gas-phase reaction Zn(OtBu)2 → Zn(OtBu) + OtBu; a collision-limit estimate on CCSD(T)//PBE0-D3(BJ) (remark: not checked against measurements); maximum possible log10 k∞ at 200 °C, k∞ in s⁻¹ -22.4; maximum possible log10 k∞ at 300 °C, k∞ in s⁻¹ -15.0; maximum possible log10 k∞ at 400 °C, k∞ in s⁻¹ -9.8
surface reaction C₂H₅_ads → C₂H₄_ads + H_ads on single-crystal Ni(111); r2SCAN+rVV10//rev-vdW-DF2 (remark: the same calculation in rev-vdW-DF2 missed its lab check); reaction barrier measured from the adsorbed reactant 0.29 eV
β-Si3N4 in P63/m, Hf on Si's site, net spin 1 μB at charge -1 and 0 μB at charge -2; r2SCAN (remark: such values missed their lab check); emission bandwidth at 0 K for hole capture by a center of charge -2 0.74 eV
amorphous InGaZnO₄, O atom (bonded to 1 In, 1 Ga and 1 Zn; 3.18 Å from the defect) at interstitial H (charge -1; as H on metal; nearest metals Zn at 1.6 Å, In at 1.9 Å, Zn at 2.6 Å, Ga at 3.0 Å and In at 3.3 Å); LAK on r2SCAN geometries (remark: such values missed their lab check; a learned potential made the glass; usually not the lowest form at this charge); nuclear quadrupole coupling constant C_Q of ¹⁷O 4.65 MHz
gaseous Y(SH)3⁺, doublet, cation of: tris(sulfanyl)yttrium; ωB97X-D3(BJ); Hirshfeld charge of the yttrium atom 0.99 e; least positive Hirshfeld charge on one sulfanyl ligand -0.12 e; most positive Hirshfeld charge on one sulfanyl ligand 0.07 e; Y Hirshfeld spin population 0.01; lowest Hirshfeld spin population on one sulfanyl ligand 0.00; highest Hirshfeld spin population on one sulfanyl ligand 0.51
tetragonal ZrH₂, r2SCAN-relaxed structure; PBEsol + Boltzmann transport with a constant mean free path (remark: the same calculation in r2SCAN missed its lab check); effective carrier density derived from the magnitude of the averaged Hall coefficient at 295 K 1.64 ×10²² cm⁻³; Hall mobility per nanometre of carrier mean free path (T = 295 K) 2.01 cm²/(V s)
a-In–Ga–Zn–O with cation ratio In:Ga:Zn = 2:1:1, In atom (with a share of the trapped electrons; neighbours O at 2.12, 2.12, 2.13 and 2.58 Å; nearest metal In at 2.73 Å; 4.97 Å from the defect) at interstitial H (charge -1; as a hydroxyl; nearest metals In at 2.7 Å, In at 2.8 Å, In at 2.9 Å, Ga at 2.9 Å and Ga at 2.9 Å); r2SCAN ΔSCF (remark: not checked against measurements; a learned potential made the glass; metals trap two of the electrons, and in HSE06 such forms are almost never as stable as charge +1; includes a lasting rearrangement of the glass; without the cell's charged background, about 0.2 eV higher per unit of positive charge); indium 3d core-level binding energy minus its mean value in the film without defects -0.36 eV
TiSi in No. 62, free-standing 0.73 nm thick (010) film, number of atomic layers N = 4; PBEsol on rescaled r2SCAN geometries (remark: not checked against measurements); energy ΔE above the bulk crystalline phase (T = 0 K) 0.547 eV/atom; excess energy per unit nominal surface area at 0 K 2.18 J/m2
rutile TiO₂ with 2 Y_Ti and 1 V_O per 8-f.u. cell, lowest-energy config. found, zero-stress cell, s.g. Imm2, ideal-rutile axes a ≤ b, monodomain, const. strain, 0 K; r2SCAN+rVV10 with PBEsol's Born charges and ε∞ (remark: this method missed its lab check; undoped rutile TiO2 comes out much too soft); average static dielectric constant 34.4; static ε_r (E ∥ a) 29.3; static dielectric constant along b 29.3; ε_c(0) 44.5
bond scission in a free BCl(PH₃) molecule to form BCl and PH₃; B2GP-PLYP-D3(BJ)//ωB97X-D3(BJ) (remark: not checked against measurements; a ground state's spin is unsure; the neutral has a lower form); bond dissociation energy at 0 K 0.04 eV
Mo(cyclo[CCHCHCHCHCH])(C6H6) adsorbed on Si-terminated Mo3Si(110); rev-vdW-DF2; Bader charge on the adsorbate (net) 0.04 e; Δφ on adsorption at 2.03 nm² per adsorbate -0.68 eV; wavenumber of the stiffest harmonic adsorbate mode 3119 cm^-1
TiN(100) (clean surface), reaction MoO2Cl2 → MoO2Cl* + Cl* at a full inhibitor layer of 1,2,4-triazole (bound by triazole → C2H2N3* + ½ H2; 5.6 per nm²), 1.78 nm² surface unit cell, gas-phase pressure of 10 Pa; transition-state theory on r2SCAN+rVV10 (remark: not checked against measurements; the product can fall back, so it assumes a further step that takes 1 s; with estimated vibrations); log10 of the site-normalised net rate (s⁻¹) at 250 °C, parallel reactions not considered -11.6; log10 of the site-normalised net rate (s⁻¹) at 400 °C, parallel reactions not considered -11.6; log10 of the site-normalised net rate (s⁻¹) at 550 °C, parallel reactions not considered -12.0
H interstitial in amorphous In-Ga-Zn-O (In:Ga:Zn = 1:1:4); DD-PBE0 + transition-state theory with r2SCAN prefactors (remark: a learned potential made the glass; the activation energy is too high, to judge by measurements); standard deviation over samples of the activation energy of the defect's diffusivity at charge +1, 100 to 400 °C 0.13 eV
ordered Hf₀.₅Zr₀.₅O₂ in No. 4, Au substitutional on Zr (Au_{Zr}), ordered phase of the alloy; r2SCAN with HSE06 band edges; maximum stable charge state, q_max 1 e; lowest stable charge state -3 e
amorphous In-Ga-Zn oxide (In:Ga:Zn = 1:1:2), O atom (bonded to 1 Ga and 3 Zn; 3.92 Å from the defect) at interstitial H (charge +1; as a hydroxyl; nearest metals Ga at 2.3 Å, Zn at 2.4 Å, Zn at 2.5 Å, Zn at 2.6 Å and In at 3.1 Å); r2SCAN (remark: such values missed their lab check; a learned potential made the glass); nuclear quadrupole coupling constant C_Q of ¹⁷O 3.15 MHz; electric field gradient asymmetry parameter 0.47
wurtzite GaN, complex formed by the H interstitial and the F interstitial (Hᵢ–Fᵢ), charge +1, spin 1/2, about C1 symmetry, nucleus: Ga with 4 N at 1.89 to 1.94 Å, 1.89 Å from the atom with the most spin; r2SCAN on HSE06 geometries (remark: a lower, rearranged state exists); ⁶⁹Ga quadrupolar coupling constant C_Q 27.5 MHz; ∫(ρ↑ − ρ↓) dV over the atom's Voronoi cell -0.008 electrons
clean Cu(111), Ta atom (bonded to 5 Cl, and to 2 Cu of the surface) of intact adsorbed TaCl5, surface coverage 1.14 nm⁻²; r2SCAN ΔSCF on r2SCAN+rVV10 geometries (remark: its lab check passed, but had no case like this; its calibration, in a metal, may not carry over; less sure for a transition metal in a compound); BE(Ta 4f7/2) relative to the Fermi edge with single-line experimental calibration 24.69 eV
sphalerite ZnSe, Ni substitutional on Zn (Ni_{Zn}), net magnetization 2 μB (q = 0), 1 μB (q = -1); r2SCAN (remark: this method missed its lab check); transition level ε(0/−1) measured from the VBM 1.51 eV; transition level ε(0/−1) measured down from the CBM 0.36 eV [observed: ZnSe (F-43m): defect level above the valence band = 1.85 eV (for Ni, single acceptor (0/-)), defect level above the valence band = 1.85 eV (for Ni, acceptor (-/0), substitutional on cation site)]
gas-phase conversion of SiH₄ to SiH₃I via protonolysis by HI with release of H₂; ωB97X-D3(BJ); molar activation entropy from infinitely separated reactants along the singlet reaction path at 1 bar and 298 K -113.6 J/(mol K); ΔZPVE from the separated reactants to the singlet TS 7.0 kJ/mol
F-covered W(110) (0.9 F atoms per nm² on the terrace), etch step *WF4 + *F → WF5(g) (the W is an adatom, and takes F from the terrace), simulation cell with a 1.13 nm² cross-section parallel to the surface; RPBE//r2SCAN+rVV10 (remark: not checked against measurements; a higher saddle may lie on the way); activation energy barrier 0.85 eV; barrier for the reverse step, starting from an intermediate 0.23 eV
aqueous cleavage of the Si-Si bond of SiH2(OH)-SiH2BH3⁻ (a cluster model of boron-doped silicon) by water, in neat water with 3 additional explicit waters, direct route without adduct formation; LC-ωPBE-D3(BJ)/SMD//B3LYP-D4 (remark: this method missed its lab check); maximum Gibbs energy rise from the reactants or any minimum to a later transition state at 25 °C 188.8 kJ/mol; common logarithm of the transition-state theory (TST) rate per bond per second in pure water at 25 °C -20.3
OH-terminated α-cristobalite SiO₂(101) bearing 4.9 single Si–OH groups per square nanometer, C atom (in C4H11NSi; bonded to 2 H and Si) of the adsorbed product of the step O-SiMe2(NMe2)* + H → O-SiMe(NMe2)(CH2)* + H2 (earlier: SiMe2(NMe2)2 binds at O-H and loses NMe2 as HNMe2), surface coverage 0.61 nm⁻²; HSE06 ΔSCF on r2SCAN+rVV10 geometries (remark: not checked against measurements; the product may have lower forms; less sure, as electrons probably drifted into a level that the hole pulls down; about the mean of a spin-split line); C 1s XPS chemical shift vs. C bonded to 3 H and one Si in gas-phase BDMADMS 1.36 eV
clean Ru(0001), C atom (in C2H6Ga; bonded to 3 H and Ga; one of 2 alike) of the adsorbed product of the step GaMe3 → GaMe2* + Me*, surface coverage 0.99 nm⁻²; r2SCAN ΔSCF on r2SCAN+rVV10 geometries (remark: its lab check passed, but had no case like this; the product may have lower forms); BE(C 1s) relative to the Fermi edge with single-line experimental calibration 283.04 eV
freestanding AlN thin film with (0001) orientation and 6 cation layers derived from the wurtzite structure (P63mc), 2×2 periodicity, ion pairs adsorbed at 2 per 33 Å², OH⁻ on the positive side and H⁺ on the negative side; r2SCAN+rVV10 (remark: not checked against measurements); layer-averaged cation Bader charge (cation layer 1, numbered from the positive face of the polarisation) 2.41 e; layer-averaged cation Bader charge (cation layer 2, numbered from the positive face of the polarisation) 2.42 e; layer-averaged cation Bader charge (cation layer 3, numbered from the positive face of the polarisation) 2.42 e; layer-averaged cation Bader charge (cation layer 4, numbered from the positive face of the polarisation) 2.42 e; layer-averaged cation Bader charge (cation layer 5, numbered from the positive face of the polarisation) 2.42 e; layer-averaged cation Bader charge (cation layer 6, numbered from the positive face of the polarisation) 2.42 e